First-principles data

cubic KClO4 (space group F-43m); r2SCAN meta-GGA; maximum clamped-ion Pockels coefficient: 0.57 pm/V; refractive index: 1.43; vs measured: KClO4 (Pnma): refractive index 1.4717
AgPdInO<sub>4</sub> (space group Imma); r2SCAN meta-GGA; highest phonon frequency ω<sub>max</sub>: 585 cm^-1; highest zone-center longitudinal optical phonon frequency: 577 cm^-1; first moment of the normalized phonon density of states: 327 cm^-1; Debye temperature from the first moment of the phonon density of states: 628 K; largest gap in the phonon spectrum: 0 cm^-1; ZPVE: 60.9 meV/atom